formula; symmetry; system; method; remark; result
monoclinic HfO2(-111) hydroxylated to 2.3 bridged and 2.3 terminal OH groups/nm²; -; "Zr atom (in C6H18N3Zr; bonded to 3 N, and to 2 O of the surface) of the adsorbed product of the step O-H* + Zr(NMe2)4 → O-Zr(NMe2)3* + HNMe2, surface coverage 0.76 nm⁻²"; PBEsol ΔSCF on r²SCAN+rVV10 geometries; "its lab check passed, but had no case like this; its calibration, in a metal, may not carry over; the product may have lower forms; less sure for a transition metal in a compound"; core-level Zr 3d5/2 binding energy (from the vacuum level of the adsorbate-free surface, calibrated to one measured line) 185.45 eV
a-InGaZnO4 at a low density of 5.24 g/cm³; -; "O atom (bonded to 1 In and 2 Ga; 2.41 Å from the defect) at an O vacancy (charge 0; the missing O was bonded to 2 In, 1 Ga and 1 Zn; nearest metals Ga at 1.6 Å, Zn at 1.7 Å, In at 2.5 Å, In at 3.2 Å and Ga at 3.8 Å)"; LAK on r²SCAN geometries; "such values missed their lab check; a learned potential made the glass"; quadrupole coupling C_Q of ¹⁷O 3.52 MHz
Ru(dmpd)2 adsorbed on Ru(10-15); -; dmpd: 2,4-dimethylpentadienyl; detailed balance with unit sticking on rev-vdW-DF2; "this method missed its lab check on binding energies; some starts fell apart, so it may be short-lived"; "log10 of the desorption rate constant in s⁻¹ (200 °C) -33.5; log10 of the desorption rate constant in s⁻¹ (300 °C) -24.5; log10 of the desorption rate constant in s⁻¹ (400 °C) -18.2"
the aqueous cleavage of the Si-Si bond of SiH(OSiH3)(SiH3)-SiH3 (a cluster model of silicon's native oxide) by F⁻; -; 3 further explicit waters, etchant at 1 mol/L, an alternative to the lowest path found, associative path; PBE0-D3(BJ)/SMD//B3LYP-D4; "this method missed its lab check; rough, as a constrained structure stands in for a saddle"; Gibbs energy barrier at 25 °C (largest rise from the reactants or any minimum reached first) 78.5 kJ/mol
α-quartz SiO2(0001) with 9.7 geminal silanols per nm²; -; "C atom (in C3H10N, which has no bond to the surface; bonded to 2 H, N and C) of reacted HNEtMe (turned into C3H10N (with H from the slab, with no bond to the surface)), coverage 0.70 per nm²"; HSE06 ΔSCF on r²SCAN+rVV10 geometries; "not checked against measurements; other products may be lower"; core-level C 1s binding-energy shift (relative to C bonded to 2 H, N and C in gaseous HNEtMe) 1.23 eV
Cl/CoSi(100) (Co/Si termination, O precoverage 10.2 nm⁻²); -; supercell area of 1.17 nm²; RPBE//rev-vdW-DF2; "the same calculation in rev-vdW-DF2 missed its lab check on clean surfaces; the surface itself rearranges; the layer rearranges into a lower form than its reference; the layer has a lower arrangement that the search missed; may include a further rebuilding of the surface"; "adsorption energy (negative if bound) -3.41 eV; change in adsorption energy from the clean surface (positive if weaker) -0.40 eV"
Mo; Im-3m, No. 229; freestanding 1.12 nm (110) film, 5 atomic layers thick, top surface covered by an ordered chlorine overlayer at 7.1 atoms nm⁻²; RPBE on rescaled r²SCAN geometries; "not checked against measurements; the adsorbed atoms are so close that they probably repel and overlap"; adsorption energy per Cl atom (against ½ Cl2, negative if bound, without zero-point energy) -2.31 eV
reaction [TaCl2(OH)3(H2O)](aq) ⇌ [TaCl2(OH)4]⁻(aq) + H⁺(aq); -; -; ωB97M-V/C-PCM//B3LYP-D4 with no outer waters and a literature proton hydration energy; the same calculation in ωB97M-V/SMD missed its lab check; pKa at 25 °C -3.0
HF-mediated Si–Sn bond scission in the SiGeSn model cluster Si(OH)3-SnH3 in water; -; 3 additional explicit water molecules, 1 M etchant, associative mechanism; ωB97M-V/C-PCM//B3LYP-D4; this method missed its lab check; "Gibbs energy barrier at 25 °C (largest rise from the reactants or any minimum reached first) 61.2 kJ/mol; log10 of the Eyring rate per bond in s⁻¹ (25 °C, 1 mol/L of etchant) 2.1"
amorphous-phase Ga2O3; -; "O atom (bonded to 3 Ga; 3.84 Å from the defect) at an O vacancy (charge 0; the missing O was bonded to 3 Ga; nearest metals Ga at 1.5 Å, Ga at 1.7 Å, Ga at 2.2 Å, Ga at 3.3 Å and Ga at 3.5 Å)"; r²SCAN; "such values missed their lab check; a learned potential made the glass"; "quadrupole coupling C_Q of ¹⁷O 5.37 MHz; field-gradient asymmetry η 0.59"
amorphous Si3N4 with 4.3 NH2 and 4.3 NH per nm²; -; "reaction [C5HF6O2]* + Ru(tmm)(CO)3 → [C5HF6O2]Ru(tmm)(CO)2* + CO (Ru(tmm)(CO)3 = tricarbonyl(trimethylenemethane)ruthenium) at a full inhibitor layer of hexafluoroacetylacetone (enol) (bound by Hhfac + NH2* → C5HO2F6* + NH3; 1.7 per nm²), less one molecule per cell,, 1.16 nm² cell, gas at 10 Pa"; transition-state theory on r²SCAN+rVV10; "not checked against measurements; its edge-sharing tetrahedra may be unusually reactive; one patch of a glass that a learned potential made; the slab has a lower form; with estimated vibrations"; "log10 of the net rate per site in s⁻¹, ignoring competing reactions (150 °C) -15.6; log10 of the net rate per site in s⁻¹, ignoring competing reactions (250 °C) -12.8; log10 of the net rate per site in s⁻¹, ignoring competing reactions (350 °C) -10.8"
Ta,N-codoped polar orthorhombic HfO2 (Pca2₁) with Ta on 3.12% of cation sites and N on 1.56% of anion sites; -; zero stress, single Hf31TaO63N SQS cell, homogeneous polarization switching with polar and spacer layers interchanged; HSE06 on r²SCAN+rVV10 geometries; another path to the same state is lower; calculated band gap (at the transition state) 5.43 eV